Calculated properties

Calculations on Cs_i^0 in Cs2SeS2 (space group Cmc21, #36) (simulation box of 40 atoms) with r2SCAN meta-GGA yield a largest host-atom relaxation distance of 1.722 angstrom.
With r2SCAN meta-GGA, we obtain for La_i^0 in La3Pt4Ge4 (lanthanum platinum germanide) (space group Immm, #71) (simulation box of 33 atoms) a largest host-atom relaxation distance of 1.249 angstrom.
With r2SCAN meta-GGA, we obtain for V_Al^0 (site 1 of 3) in Ga4Al3N5P2 (space group Cm, #8) (simulation box of 28 atoms) a largest host-atom relaxation distance of 0.493 angstrom.
Calculations on a neutral Sb interstitial in Sr2YRh4Sb3 (space group P-4m2) (30-atom cell) with r2SCAN meta-GGA yield a largest host-atom relaxation distance of 1.334 angstrom.
With HSE06 hybrid DFT, we obtain for Li_i^0 in Al2Ti2GeO9 (space group C2/m, #12) (simulation box of 56 atoms) a largest host-atom relaxation distance of 0.311 angstrom.
With r2SCAN meta-GGA, we obtain for Kr_i^0 in Y5TeSe5 (space group P-1, #2) (simulation box of 33 atoms) a largest host-atom relaxation distance of 0.404 angstrom.
Calculations on C_i^0 in intermetallic TiV4Cr (space group C2/m, #12) (simulation box of 24 atoms) with r2SCAN meta-GGA yield a largest host-atom relaxation distance of 0.195 angstrom.
Calculations on N_i^0 in UCoAs2 (uranium cobalt arsenide) (space group P4/nmm, #129) (simulation box of 32 atoms) with GGA-PBEsol yield a largest host-atom relaxation distance of 0.423 angstrom.
Calculations on O_i^0 in intermetallic SrMgRh4 (space group F-43m, #216) (simulation box of 24 atoms) with r2SCAN meta-GGA yield a largest host-atom relaxation distance of 0.298 angstrom.
With r2SCAN meta-GGA, we obtain for Ga_i^0 in In3GaAs4 (indium gallium arsenide) (space group Pmm2, #25) (simulation box of 32 atoms) a largest host-atom relaxation distance of 0.121 angstrom.
Calculations on V_Au^0 (site 1 of 4) in intermetallic La3Au8Al3 (space group P-1, #2) (simulation box of 28 atoms) with r2SCAN meta-GGA yield a largest host-atom relaxation distance of 0.243 angstrom.
Calculations on V_Y^0 in Y2CrAgC (yttrium chromium silver carbide) (space group P4/mmm, #123) (simulation box of 30 atoms) with r2SCAN meta-GGA yield a largest host-atom relaxation distance of 0.094 angstrom.